compound & system & functional & remark & closest S-Cu separation at the solute atom [Å] & closest S-W separation at the solute atom [Å] & S solute charge from Bader analysis [e] & V_Voronoi of the S solute [Å3] \\
\hline
S impurity at the coincidence interface of (111)-oriented Cu and (110)-oriented W & most stable site, one solute atom per 1.11 nm², matched at 10:8 surface cells, rotated by 5.3°, W strained by -0.3% and -2.3% & r²SCAN & an idealized interface, with no sites tried inside the W & 2.35 & 2.46 & -0.86 & 12.5 \\